SiIn [P63mc] by GGA-PBE -> heat of formation 0.47 eV atom⁻¹